Calculations on Co replacing Fe (Co_Fe) (site 2 of 2) in Fe2S3O12 (R-3) (1 of 4 replaced) with GGA-PBEsol yield a calculated largest gap near E_F of 0.462 eV and a calculated gap between the highest occupied and lowest unoccupied levels of 0.000 eV. With GGA-PBEsol, we obtain for Cl substituting for S in ZrSiS (P4/nmm) (1 in 8) a substitution energy E_sub of 0.86 eV. Calculations on the alpha-LiAlO2(11-20) surface (12.7 Å thick film) with PW91 yield an IP of 5.90 eV. With SevenNet-0 (machine-learned potential), we obtain for the Hf2CN(10-10) surface (P-3m1) (5.5 Å thick film) a surface formation energy of 2.02 J/m2. Calculations on Nb3CN2 (C2/m) with PET-OMat-S (machine-learned potential) yield a bulk modulus K of 281 GPa. Calculations on Si replacing B (Si_B) in Al3BSb2As2 (Pmm2) (1 of 4 replaced) with GGA-PBE (remark: doubtful) yield a substitution energy E_sub of -1.24 eV. Calculations on a neutral Si monovacancy (V_Si) (next to 1 C) in Si3CGe2 (P3m1) (24 atoms per supercell, pure elements as reference) with PET-OMat-S (machine-learned potential) yield a ΔE_f of 1.86 eV. Calculations on the In3NP2(11-20) surface (P3m1) (5.9 Å thick film) with GGA-PBEsol yield an IP of 5.08 eV. With r²SCAN, we obtain for Br replacing Se (Br_Se) (site 1 of 5) in ordered In0.75Ga0.25Se0.625S0.375 (Pm) (20% Br-doped) (remark: doubtful: the moment doesn't fit the electron count, so bands are partly filled on this k-mesh) a M_tot per cell of 0.801 μB and a maximum spin magnetic moment on a single atom of 0.089 μB. Calculations on a neutral Cr vacancy in CrMnO4 (Cmmm) (24-atom cell, from the pure elements) with GGA-PBEsol yield a ΔE_f of 6.50 eV. With PET-OMat-S (machine-learned potential), we obtain for As substituting for C (site 1 of 4) in GeSi3C4 (P3m1) (1 in 16) a substitution energy E_sub of 3.03 eV. With r2SCAN+D4, we obtain for the delafossite CuGaO2(11-20) surface (R-3m) (5.9 Å thick film) a CBM depth below vacuum of 3.79 eV. With r²SCAN, we obtain for the barium aluminum silicide BaAlSi (P-6m2) a volume of 27.8 Å³/atom. Calculations on Ti2GeO6 (C2) with GGA-PBEsol yield a m_e* of 1.79 m_0. With r²SCAN, we obtain for Ag2Au intermetallic (C2/c) an E_f of -0.07 eV per atom. With PBE0@PBE, we obtain for a neutral S monovacancy (V_S) (site 3 of 4) in 8H-ZnS (P6_3mc) (48 atoms per supercell) a calculated largest gap near E_F of 3.630 eV and a calculated gap between the highest occupied and lowest unoccupied levels of 3.630 eV. As measured, undoped ZnS (8H, P63mc) has a band gap of 3.83 eV.